Compound & Space group & Functional & Result \\
\hline
orthorhombic Y2MgCu & Cmcm & r2SCAN & ρ × λ (worst axis) 29.3 ×10⁻¹⁶ Ω m² \\
tetragonal La5Sc4In4 & I4/m & r2SCAN & ρ × λ (worst axis) 74.4 ×10⁻¹⁶ Ω m²; transport spin polarization 65 % \\
tetragonal YPdSn2 & P4/nmm & r2SCAN & ρ × λ (worst axis) 21.2 ×10⁻¹⁶ Ω m² \\
orthorhombic YCuIn & Pmma & r2SCAN & ρ × λ (worst axis) 48.6 ×10⁻¹⁶ Ω m² \\
tetragonal La2MnPd3P4 & P-4m2 & r2SCAN & ρ × λ (worst axis) 50.2 ×10⁻¹⁶ Ω m² \\
Sc2Ni3IrSi4 & P-4m2 & r2SCAN & ρ × λ (worst axis) 17.0 ×10⁻¹⁶ Ω m² \\
Sc5In6 & Immm & r2SCAN & ρ × λ (worst axis) 32.4 ×10⁻¹⁶ Ω m²; transport spin polarization -26 % \\
Mg2Co2Ge & P4/mbm & r2SCAN & ρ × λ (worst axis) 55.7 ×10⁻¹⁶ Ω m² \\
Ca5Sn3 & I4/mcm & r2SCAN & ρ × λ (worst axis) 65.5 ×10⁻¹⁶ Ω m²; transport spin polarization -6 % \\
monoclinic Sc2Ti3Si4 & P2_1/c & r2SCAN & ρ × λ (worst axis) 26.3 ×10⁻¹⁶ Ω m² \\
MnRh2Al8 & Immm & r2SCAN & ρ × λ (worst axis) 68.7 ×10⁻¹⁶ Ω m² \\
La8PtSe4S3 & R-3m & r²SCAN+rVV10 & ρ × λ (worst axis) 35.5 ×10⁻¹⁶ Ω m² \\